LaScLu2S6 (Pmn21) by DFT-HSE06 → calculated band gap 3.00 eV
La<sub>2</sub>Au<sub>2</sub>Ga (100) surface (P4/mbm), thickness t = 11.8 Å by DFT-HSE06 → calculated band gap 0.00 eV
RhCo<sub>2</sub>Ni (P3m1) by DFT-HSE06 → calculated band gap 0.00 eV
Ti<sub>3</sub>Pd<sub>4</sub>Sb<sub>4</sub> (I-42m) by DFT-HSE06 → calculated band gap 0.99 eV